DFT results

crystal, space group, functional, CIELAB lightness, a*, colour coordinate b*, C*ab
tetragonal ZrTa2Nb3, "P4/mmm, no. 123", r2SCAN meta-GGA, 77, 7, 3, 8
rhombohedral Y4Ir3Ag, "R-3m, no. 166", r2SCAN meta-GGA, 77, 2, 17, 17
PtB, R-3m, r2SCAN meta-GGA, 73, 1, 4, 4
rhombohedral Y3MgIr8, "R3m, no. 160", r2SCAN meta-GGA, 86, 0.00, 1, 1
YCu9In2, R-3m, r2SCAN meta-GGA, 84, 1, 3, 3
tetragonal YAuGa5, "P4/mmm, no. 123", r2SCAN meta-GGA, 85, -3, 0.00, 3
monoclinic ZrNi6Zn5, "P2/m, no. 10", r2SCAN meta-GGA, 79, -1, 5, 5
tetragonal SrPd4P2, "P42/mnm, no. 136", r2SCAN meta-GGA, 76, 1, 4, 4
cubic Ca3Co4Si4, "I-43m, no. 217", r2SCAN meta-GGA, 72, 1, 4, 4
orthorhombic Y4AsP3, "Cmmm, no. 65", r2SCAN meta-GGA, 66, 2, 1, 2
tetragonal Y2RuInC, "P4/mmm, no. 123", r2SCAN meta-GGA, 77, 1, -5, 5
rhombohedral BaPt2CuGa4, "R-3m, no. 166", r2SCAN meta-GGA, 79, -1, 17, 17